Simulation summary

Task: estimate the PET-OMat-S (machine-learned potential) result for ZnSc6S2 (space group P-6).
Answer: energy relative to the P-62m order with 0% unlike pairs -65.26 meV/atom

Q: What does HISS give for Al6Ga2Mn (space group P-6) (remark: doubtful: it includes the strain energy of another functional's geometry)?
A: The energy relative to the P-62m order with 0% unlike pairs is 74.13 meV/atom.